Computed values

1. an adlayer of NO on Al-terminated NiAl(100), 1.0 nm² cell: optB88-vdW//rev-vdW-DF2 (remark: not checked against measurements; at best metastable in rev-vdW-DF2) mean adsorption energy per adsorbate at 4.0 per nm² (negative values mean binding) -3.95 eV, mean adsorption energy per adsorbate at 8.0 per nm² (negative values mean binding) -3.92 eV
2. formation of CuHBrCl from CuCl and HBr by gas-phase oxidative addition: ωB97X-D3(BJ) (remark: a species has a lower, rearranged form; a species is a high-lying triplet, not what would really form) d(Br–H) of the broken bond in the product 3.18 Å, Mayer bond order between the formerly bonded Br and H atoms in the product 0.03, distance between the newly bonded Cu and Br atoms in the product 2.37 Å, MBO(Cu–Br) for the new bond in the product 0.60, distance between the newly bonded Cu and H atoms in the product 1.49 Å, MBO(Cu–H) for the new bond in the product 0.88